First-principles data

We ran HSE06 ΔSCF on r²SCAN+rVV10 geometries on a surface Hf atom (bonded to 5 O and N, and to O of the adsorbate; 1.2 Å below the adsorbate-free surface's top heavy atom; one of 2 alike) beside reacted acetylacetone (enol) (split into C5H7O2 (on Hf) and H (on N)) on HfO2(001) (monoclinic, aminated, 3.8 bridging NH2 + 3.8 bridging OH per nm²) (coverage 0.95 × 10¹⁴ cm⁻²) (remark: its lab check passed, but had no case like this; the surface is metastable, as it has a lower form; its calibration, in a metal, may not carry over; other products may be lower; less sure for a transition metal in a compound) and found that its binding energy Eb of the hafnium 4f7/2 level with respect to the vacuum level of the surface without adsorbates (calibrated to one measured line) is 20.68 eV.

We ran HSE06 ΔSCF on r²SCAN+rVV10 geometries on a Hf atom (in C7H10HfN; bonded to N and 6 C, and to 2 O of the surface) of the adsorbed product of the step O-Hf(C5H5)(NMe2)2* → O-Hf(C5H5)(NMeCH2)* + HNMe2 (earlier: HfCp(NMe2)3 binds at O-H and loses NMe2 as HNMe2) on α-cristobalite SiO2(101) slab with single (Q3) silanols at a coverage of 4.9 nm⁻² (coverage 0.61 × 10¹⁴ cm⁻²) (remark: its lab check passed, but had no case like this; its calibration, in a metal, may not carry over; the product may have lower forms; less sure for a transition metal in a compound) and found that its binding energy Eb of the hafnium 4f7/2 level with respect to the vacuum level of the surface without adsorbates (calibrated to one measured line) is 20.97 eV.

When a Hf atom (in Cl3Hf; bonded to 3 Cl, and to 4 N of the surface) of the adsorbed product of the step N-H* + HfCl4 → N-HfCl3* + HCl on (0001)-oriented β-Si3N4 with surface concentrations of 6.0 × 10¹⁴ NH2/cm² and 6.0 × 10¹⁴ NH/cm² (coverage 0.67 × 10¹⁴ cm⁻²) is calculated with r²SCAN ΔSCF on r²SCAN+rVV10 geometries (remark: its lab check passed, but had no case like this; its calibration, in a metal, may not carry over; the product may have lower forms; less sure, as electrons probably drifted into a level that the hole pulls down; less sure for a transition metal in a compound), the binding energy Eb of the hafnium 4f7/2 level with respect to the vacuum level of the surface without adsorbates (calibrated to one measured line) is 20.38 eV.